Calculated properties

CrN5Ta3V [R3m] by PET-OMat-S (machine-learned potential) → E_form -0.9 eV atom⁻¹
AuFrKNaTe2 [P3m1], with the lattice vectors of FrKAgAuTe2 by r2SCAN meta-GGA → mean nearest-neighbour (NN) spacing 3.085 Å, average distance from the Na site to its 3 nearest neighbors 2.783 Å
ORa [P63/mmc] by DD-r2SCANH → absorption edge at α = 10 μm⁻¹ 5.045 eV, 589 nm reflectivity 11.21 %, RI at 589 nm 2.007, optical constant k at λ = 589 nm 0.000, RI at 193 nm 2.551, optical constant k at λ = 193 nm 0.629
As4Ga4In3Sb3 [R3m], -3% biaxial strain parallel to (10-10) by r2SCAN meta-GGA → elastic strain energy 18.68 meV/atom, average of the two in-plane principal stresses (tension taken as positive) -3.637 GPa